Computed values

Compound & Space group & Case & Theory & Remark & Highest Γ-point phonon frequency [1/cm] \\
\hline
MgZnSn2O6 & R3 & - & r2SCAN+rVV10 & without LO-TO splitting & 642 \\
WMoS4 & - & sheet, +2% uniaxial strain in its plane, at right angles to a shortest lattice vector & Stillinger-Weber (force field) & without LO-TO splitting & 498 \\